[ωB97M-V//ωB97X-D3(BJ)] the gas-phase ion-pair formation e⁻ + HSCH2CH2SH → HSCH2CH2S⁺ (rearranged) + H⁻ + e⁻, parent molecule: 1,2-ethanedithiol (remark: not checked against measurements): thermodynamic threshold energy at 0 K = 9.57 eV
[r2SCAN meta-GGA] a Si dangling bond (backed by two N and one O) with added OH near the interface of Si2N2O on Si(001), 3.5 Å into the amorphous Si2N2O from interface 1 (remark: one site in one model; the site was built around H, so may be tight; a lower structure may be missing; not checked against measurements): OH-radical binding energy (bound if >0), q = 0 before and after binding = 5.59 eV, binding energy (positive if bound) relative to a free OH radical (Fermi level at the VBM of Si) = 5.59 eV, binding energy (positive if bound) relative to a free OH radical (Fermi level at mid-gap of Si) = 5.59 eV, binding energy (positive if bound) relative to a free OH radical (Fermi level at the CBM of Si) = 5.59 eV
[r2SCAN meta-GGA] diffusion of the Si self-interstitial along the (112)[1-10] symmetric tilt grain boundary in C11b MoSi2 (remark: not checked against measurements): migration barrier along [1-10] = 1.35 eV, migration barrier along [11-1] = 1.01 eV, lowest activation energy for migration along the boundary minus that in the bulk = 0.59 eV, migration barrier in the easiest direction minus the bulk's, plus the segregation energy = -3.92 eV
[PBE0-D3(BJ)//ωB97X-D3(BJ)] gaseous AlMe2(dmp), name: (3-dimethylaminopropyl)dimethylaluminium (remark: not checked against measurements): ionization energy without geometry relaxation = 8.21 eV, adiabatic ionization potential = 7.29 eV
[ωB97M-V//ωB97X-D3(BJ)] gaseous SnCl2, name: tin dichloride: Sn 5p character of the excess-electron orbital in the relaxed anion = 87 %, Cl 3p character of the excess-electron orbital in the relaxed anion = 10 %, r_rms of the extra electron's orbital in the relaxed anion = 2.1 Å
[DD-r²SCAN] monoclinic HfO2 [P21/c], C on O's site next to interstitial H, in its lowest form at each charge (remark: not checked against measurements): lowest of the three principal elastic dipole components, charge -1, Fermi level pinned to the VBM (positive = lattice dilation) = 5.6 eV, intermediate principal component of the defect elastic dipole in charge state -1, Fermi energy at the valence-band maximum, positive for a defect that expands the host = 8.7 eV, largest principal elastic dipole component, q = -1, Fermi level referenced to and set at the VBM (positive sign for lattice dilation) = 13.1 eV
[ωB97M-V//r²SCAN+rVV10] PhSH adsorbed on amorphous SiO2 with 4.1 F per nm², coverage 0.69 per nm², intact (remark: not checked against measurements; one small patch, and a learned potential made the glass; the surface is metastable, as it has a lower form): E_ads (negative for stable adsorption) = -0.75 eV
[harmonic transition-state theory on rev-vdW-DF2] elementary step SiH(CH3)2* + * → SiHCH3* + CH3* on Cu(111) (remark: this method missed its lab check on barriers): base-10 logarithm of the forward reaction rate constant in s⁻¹ at 200 °C = -0.5, base-10 logarithm of the forward reaction rate constant in s⁻¹ at 300 °C = 1.8, base-10 logarithm of the forward reaction rate constant in s⁻¹ at 400 °C = 3.4, log10 k_b (s⁻¹ per site, unit coverages) at 300 °C = 9.0
[ωB97X-D3(BJ)] gaseous MoF4Cl⁻, triplet, anion of: chlorotetrafluoromolybdenum: stockholder (Hirshfeld) charge on Mo = 0.72 e, algebraically smallest Hirshfeld charge of an individual fluorine atom = -0.40 e, maximum F partial atomic charge (Hirshfeld) = -0.29 e, stockholder (Hirshfeld) charge on Cl = -0.45 e, Hirshfeld spin on Mo = 1.65, lowest Hirshfeld spin population (N_α − N_β) on one F atom = 0.05
[transition-state theory on r²SCAN+rVV10] amorphous Al2O3 with 7.2 OH per nm², reaction SiMe2(C2H4CF3)(NMe2) → SiMe2(C2H4CF3)* + NMe2* (SiMe2(C2H4CF3)(NMe2) = (dimethylamino)dimethyl(3,3,3-trifluoropropyl)silane), 1.11 nm² cell, gas at 10 Pa (remark: this method missed its lab check on sticking probabilities; crowded by its periodic images; one patch of a glass that a learned potential made; other bonds change too; the product can fall back, so it assumes a further step that takes 1 s; the slab has a lower form; with estimated vibrations): lg(r_net / s⁻¹) per site, competing pathways excluded, T = 150 °C = -19.9, lg(r_net / s⁻¹) per site, competing pathways excluded, T = 250 °C = -19.6, lg(r_net / s⁻¹) per site, competing pathways excluded, T = 350 °C = -19.5, lg(r_net / s⁻¹) per site, competing pathways excluded, T = 450 °C = -19.4
[PBEsol + Boltzmann transport with a constant mean free path] PtSn4 [Ccce, orthorhombic], DFT-r2SCAN optimised structure, c_0 < a_0 < b_0 (remark: not checked against measurements): transverse orbital magnetoresistance Δρ/ρ at Bλ = 100 T nm (averaged over three axes) = 5.7 %, transverse orbital magnetoresistance Δρ/ρ at Bλ = 1000 T nm (averaged over three axes) = 140 %, orbital Δρ_∥/ρ_0 averaged over three axes at Bℓ = 100 T·nm = 1.9 %, orbital Δρ_∥/ρ_0 averaged over three axes at Bℓ = 1000 T·nm = 23 %
[HSE06 on r²SCAN geometries] amorphous 2:1:1 indium-gallium-zinc oxide, In atom (with a share of the trapped electrons; neighbours O at 2.18, 2.27, 2.27, 2.30 and 2.37 Å; nearest metal In at 3.07 Å; 2.76 Å from the defect) at interstitial H (charge -1; as a hydroxyl; nearest metals Ga at 2.5 Å, Ga at 2.6 Å, In at 2.8 Å, Ga at 3.1 Å and Ga at 3.1 Å) (remark: such values missed their lab check, which had only other elements; a learned potential made the glass; it may ionize in a larger cell; metals trap two of the electrons, and in HSE06 such forms are almost never as stable as charge +1; includes a lasting rearrangement of the glass): quadrupole coupling constant C_Q of ¹¹⁵In = -184 MHz, electric field gradient asymmetry parameter = 0.23
[PBEsol (partly with r²SCAN force constants) + T-matrix and Boltzmann transport] beta-silicon nitride, carbon replacing nitrogen, uncharged defect, N sublattice (2c, on the C_3 axis), 1 electron unpaired, orientation-averaged (remark: the same calculation in r2SCAN missed its lab check; leaves out scattering by the defect's spin or reorientation; this method makes the pure crystal's conductivity far too high): 300 K lattice thermal conductivity at a defect density of 1E17 cm-3 = 163 W/mK, κ_ph (T = 300 K, n_def = 1 × 10¹⁸ cm⁻³) = 163 W/mK, lattice heat conductivity for 1 × 10¹⁹ defects per cubic centimeter at 300 K = 160 W/mK, lattice contribution to the thermal conductivity at 300 K with 1 × 10²⁰ defects per cm³ = 141 W/mK, phonon thermal conductivity at 300 K and a defect density of 1 × 10²¹ cm⁻³ = 85.7 W/mK
[RPBE//rev-vdW-DF2] CN* on Ni-terminated δ-Ni2Si(100) (b < a < c), simulation cell of 1.05 nm² in the surface plane (remark: not checked against measurements; the surface itself rearranges; at best metastable in rev-vdW-DF2; may be far too high, as forms that rebuild the surface were set aside): mean formation energy per adsorbate at 11.5 per nm², referenced to CH4(g), NH3(g) and H2(g) = 3.76 eV
[r²SCAN+rVV10] tetragonal P4mm PbTiO3(001) ferroelectric capacitor with Pt(001) electrodes under short-circuit boundary conditions, 21 cation planes thick, ending in TiO2, fcc Pt strained to fit the film, abrupt single-domain model, at the interface that the polarization points toward (remark: not checked against measurements): d(outermost film cations–first electrode plane) = 2.05 Å, buckling of the interfacial electrode plane = 0.00 Å, areal Bader charge density of the nearer half of the electrode = -2.04 e/nm², mean O Bader charge (outermost O sites of the film) = -1.19 e, max. height of film O above the film's terminating cation layer = -0.41 Å
[GGA-PBEsol] rutile TiO2, (110) film strained 25% of the way to the lattice of SnO2, space group Ima2 (remark: not checked against measurements): strain energy relative to the unstrained cell = 25.6 meV per formula unit, mean in-plane stress σ_∥ (tension positive) = 6.7 GPa, in-plane film strain due to the basal lattice mismatch (positive if tensile) = 0.96 %, film in-plane strain set through cell parameter c (positive in tension) = 2.32 %
[HSE06 on r²SCAN geometries] amorphous phase of InGaZnO4 (270 K/ps quench), In atom (bonded to 5 O; 3.04 Å from the defect) at an O vacancy (charge 0; the missing O was bonded to 1 In, 1 Ga and 1 Zn; nearest metals Ga at 1.6 Å, In at 2.4 Å, Zn at 2.5 Å, Zn at 2.8 Å and In at 3.0 Å) (remark: such values missed their lab check, which had only other elements; a learned potential made the glass; it may ionize in a larger cell): quadrupole coupling constant C_Q of ¹¹⁵In = -206 MHz
[r²SCAN on r²SCAN+rVV10 geometries] bare Ir(111), surface Ir atom (bonded to 9 Ir, and to Cl of the adsorbate; level with the adsorbate-free surface's top heavy atom; one of 4 alike) beside the adsorbed product of the step TaCl5 → TaCl4* + Cl*, coverage 0.98 per nm² (remark: the product may have lower forms): Bader atomic charge q(Ir) in the electronic ground state = 0.06 e, Bader charge of Ir with the core hole (hole charge included) = -0.10 e, range of initial-state Ir 4f7/2 core-level shifts among like atoms (max − min) = 0.11 eV
[PBEsol + non-self-consistent spin-orbit coupling] Pt (platinum) [Fm-3m, cubic], freestanding 1.8 nm (110) film, 13 ML thick: density of states at the Fermi level = 1.81 states/(eV atom)
[r²SCAN + T-matrix and Boltzmann transport] zinc-blende GeSi, nickel interstitial, ordered model, charge q = 0 (remark: this method missed its lab check; the real, disordered material conducts heat much less well; rough, as an atom is too loosely held to be harmonic): threshold defect concentration (10% decrease in lattice thermal conductivity κ_lat, 300 K) = 3.1e+18 cm^-3, threshold defect concentration (50% decrease in lattice thermal conductivity κ_lat, 300 K) = 6.4e+19 cm^-3
[LAK on r²SCAN geometries] amorphous 3:2:1 indium-gallium-zinc oxide, O atom (bonded to 3 In and 1 Zn; 3.97 Å from the defect) at an O vacancy holding one H (charge -1; as H on metal; the missing O was bonded to 3 In and 1 Ga; nearest metals Ga at 2.0 Å, In at 2.3 Å, In at 2.3 Å, In at 2.8 Å and Zn at 3.5 Å) (remark: such values missed their lab check; a learned potential made the glass; it may ionize in a larger cell; metals trap two of the electrons, and in HSE06 such forms are almost never as stable as charge +1; includes a lasting rearrangement of the glass): ¹⁷O C_Q = 3.20 MHz
[r²SCAN+rVV10] Si32C16O48H32 supercell representing OSG (SiCOH) with one CH2 bridge per three oxygen bridges, reaction Si-C + HCl → Si-Cl + H-C of one molecule with one Si-C bond, one bond chosen for a low TS, 1.87 Å long, coordination 2 O + 2 C at the attacked Si and 2 H + 2 Si at the leaving C, angles to the bond at that C 108°, 108°, 120° (remark: the glass is a bond-switching model): ZPE(pre-reaction complex) − ZPE(free molecule) − ZPE(empty glass) = 0.06 eV, ZPE correction to the TS energy (relative to the gas-phase molecule and the empty glass) = 0.09 eV, ZPE correction to the reaction energy (from the gas-phase molecule and pristine glass) = 0.18 eV
[HSE06 on r²SCAN+rVV10 geometries] Bernal-stacked bilayer BN in the parallel Ab Bc configuration, P = 4 GPa along the layer normal, ABC notation starting at the bottom, uppercase for anion sites (remark: not checked against measurements): calculated energy band gap = 5.72 eV
[rev-vdW-DF2] surface reaction cyclo[C(CH2)CCCCHCH](ads) → cyclo[C(CH)CCCCHCH](ads) + H(ads) on Ru(10-15) (remark: not checked against measurements): energy change of the surface reaction, each species adsorbed on its own = 0.08 eV
[GGA-PBEsol] diffusion of the Co self-interstitial along the coincidence interface of B20 CoSi(001) with TiN(001), matched at 4:9 surface cells, rotated by 0°, TiN strained by -2.4% and -2.4% (remark: the same calculation in r2SCAN missed its lab check; an idealized interface; a path might leave an antisite behind; not relaxed in its magnetic state; the interface was relaxed in a higher electronic state): migration barrier along [100] = 1.39 eV, migration barrier along [010] = 1.39 eV, lowest activation energy for migration along the boundary minus that in the bulk = 0.10 eV, migration barrier in the easiest direction minus the bulk's, plus the segregation energy = -4.62 eV
[r²SCAN+rVV10//rev-vdW-DF2] CH2OH/C54-TiSi2(111) (Si-terminated) (remark: the same calculation in rev-vdW-DF2 missed its lab check): ΔE_form with CH4, H2O and H2 gases as the energy reference = 1.22 eV
[r²SCAN ΔSCF] bixbyite indium(III) oxide, pair made of fluorine replacing oxygen and gallium replacing indium, charge +1, on the In site with 6 O at 2.13 to 2.23 Å, atom: O with 1 Ga at 2.00 Å and 3 In at 2.22 to 2.30 Å, 2.0 Å from the defect (remark: such values missed their lab check): O 1s core-level shift relative to the perfect crystal = 0.57 eV, initial-state O 1s binding-energy shift with respect to the pristine crystal = 0.61 eV, core-hole screening component of the oxygen 1s XPS chemical shift vs. the defect-free crystal = -0.04 eV
[rev-vdW-DF2 with HSE06 band edges] GaN (gallium nitride), ruthenium interstitial, chemical potentials referenced to the elemental phases (remark: a lower state may be missing; not checked against measurements): defect formation enthalpy with the Fermi energy at midgap = 6.75 eV, preferred defect charge q with the electron chemical potential at mid-gap = 2 e
[CCSD(T)//ωB97X-D3(BJ)] process SiOI2(g) + e⁻ → SiI2(g) + O⁺(g) + 2e⁻ (remark: not checked against measurements): thermodynamic threshold energy at 0 K = 19.00 eV
[PBE0-D3(BJ)//ωB97X-D3(BJ)] electron-induced heterolytic cleavage of gas-phase CdI into the Cd cation and the I anion (remark: not checked against measurements): thermodynamic threshold energy at 0 K = 6.94 eV
[transition-state theory with Eckart tunneling on r²SCAN-D4//ωB97X-D3(BJ)] gas-phase reaction Hf(MeCp)2(CH3)2 + SiH3OH → Hf(OSiH3)(MeCp)2(CH3) + CH4, second reactant: a molecular model of a lone silanol, in its smallest model; surface modeled: silica (remark: not checked against measurements): common logarithm of the high-pressure limiting rate coefficient in cm³ molecule⁻¹ s⁻¹ at 100 °C = -17.1, common logarithm of the high-pressure limiting rate coefficient in cm³ molecule⁻¹ s⁻¹ at 200 °C = -16.9, common logarithm of the high-pressure limiting rate coefficient in cm³ molecule⁻¹ s⁻¹ at 300 °C = -16.8, common logarithm of the high-pressure limiting rate coefficient in cm³ molecule⁻¹ s⁻¹ at 400 °C = -16.7
[CCSD(T)//ωB97X-D3(BJ)] gas-phase dissociative electron attachment e⁻ + ZnMe(vinyl) → Zn(vinyl) + CH3⁻ (remark: not checked against measurements): thermodynamic threshold energy at 0 K = 3.21 eV